DFT results

DFT-r2SCAN predicts that an O atom (bonded to 1 In, 1 Ga and 1 Zn; 2.79 Å from the defect) at an O vacancy holding one H (charge +1; as H on metal; the missing O was bonded to 1 In, 1 Ga and 2 Zn; nearest metals Ga at 1.9 Å, Zn at 2.1 Å, Zn at 2.5 Å, In at 2.6 Å and Ga at 3.5 Å) in amorphous InGaZnO4 (cooled at 3 K/ps) (remark: such values missed their lab check; a learned potential made the glass) has a ¹⁷O quadrupole coupling constant (C_Q) of 5.28 MHz and an asymmetry parameter η of the electric field gradient tensor of 0.86.